## zinc-blende SiGe (F-43m, no. 216), Ru on the Si site (Ru_Si), an ordered alloy, charge 0, atom: Ge with 1 Ru at 2.37 Å and 3 Si at 2.41 Å, 2.4 Å from the defect
r2SCAN ΔSCF results
remark: such values missed their lab check; metastable, as the same atoms form a lower defect; one k-point can split like atoms by about 0.3 eV
core-level Ge 2p binding-energy shift (relative to the perfect crystal): -0.30 eV
initial-state part of the Ge 2p shift (relative to the perfect crystal): -0.23 eV
final-state (screening) part of the Ge 2p shift (relative to the perfect crystal): -0.07 eV

## the reaction HCOOH* → HCOO* + H* on Ir(111) precovered with 1.9 (EtCp) per nm², 1.61 nm² cell
r2SCAN+rVV10//rev-vdW-DF2 results
remark: not checked against measurements
reaction energy (each species adsorbed separately): -0.76 eV

## the reaction (CH3)2NNH2* → N(CH3)2* + NH2* on Rh(111) precovered with 9.9 CO per nm², 1.01 nm² cell
RPBE//rev-vdW-DF2 results
remark: the surface itself rearranges; the layer rearranges into a higher form than its reference, and a lower one may exist; the saddle is mainly another motion than the bond's breaking; the reactant is unbound in this method, so this means little
activation barrier from the adsorbed reactant: 1.50 eV

## elementary step CH3NH2* + * → CH3NH* + H* on NiAl(100) with Al termination
r2SCAN+rVV10//rev-vdW-DF2 results
remark: not checked against measurements
reaction energy (each species adsorbed separately): -0.91 eV